Al2CO (space group R-3m), interstitial Na / the study of a defect (r2SCAN, against HSE06's band edges) / defect formation energy at mid-gap under the most favorable growth conditions: 3.14 eV / formation energy of the interstitial with the Fermi level at midgap, referenced to the pure element: 2.92 eV
Ag2HgSiSe3S (space group Cm), Fe at an interstitial site / the study of a defect (r2SCAN+rVV10, against HSE06's band edges) / defect formation energy at mid-gap under the most favorable growth conditions: 1.11 eV / formation energy of the interstitial with the Fermi level at midgap, referenced to the pure element: 0.80 eV
α-CuInSe2, H at an interstitial site / the study of a defect (r2SCAN, against HSE06's band edges) / defect formation energy at mid-gap under the most favorable growth conditions: 1.46 eV
ordered Ga0.25Al1.75O3 (space group R-3), Cu at an interstitial site / the study of a defect (r2SCAN, against HSE06's band edges) / defect formation energy at mid-gap under the most favorable growth conditions: 5.32 eV / E_f(Cu_i) at EF = E_VBM + Eg/2 with μ_Cu at its elemental value: 5.32 eV
chalcopyrite CuBSe2, B-site Mn / the study of a defect (r2SCAN, against HSE06's band edges) / defect formation energy at mid-gap under the most favorable growth conditions: 0.06 eV
Ag4CdGe2S7 (space group Cc), interstitial Na / the study of a defect (r2SCAN, against HSE06's band edges) / defect formation energy at mid-gap under the most favorable growth conditions: 0.50 eV / formation energy of the interstitial with the Fermi level at midgap, referenced to the pure element: -1.60 eV
HgCd2Se3 (space group Cc), Se-site As / the study of a defect (r2SCAN+rVV10, against HSE06's band edges) / defect formation energy at mid-gap under the most favorable growth conditions: 1.21 eV
Li5TaO5 (space group C2/m), Ta-site Rh / the study of a defect (r2SCAN, against HSE06's band edges) / defect formation energy at mid-gap under the most favorable growth conditions: -0.21 eV
ScSb3Te6 (space group R-3m), Te-site N / the study of a defect (r2SCAN+rVV10, against HSE06's band edges) / defect formation energy at mid-gap under the most favorable growth conditions: 2.74 eV
Cu2ZnGeTe3S (space group Cm), Be at an interstitial site / the study of a defect (r2SCAN+rVV10, against HSE06's band edges) / defect formation energy at mid-gap under the most favorable growth conditions: 2.62 eV / formation energy of the interstitial with the Fermi level at midgap, referenced to the pure element: 1.16 eV
inverse spinel Zn2SnO4 (space group Imma), S at an interstitial site / the study of a defect (r2SCAN, against HSE06's band edges) / defect formation energy at mid-gap under the most favorable growth conditions: 3.37 eV / formation energy of the interstitial with the Fermi level at midgap, referenced to the pure element: 2.82 eV
ordered AlAs0.5P0.5 (space group P-4m2), Cl at an interstitial site / the study of a defect (r2SCAN, against HSE06's band edges) / defect formation energy at mid-gap under the most favorable growth conditions: 3.61 eV / formation energy of the interstitial with the Fermi level at midgap, referenced to the pure element: 1.65 eV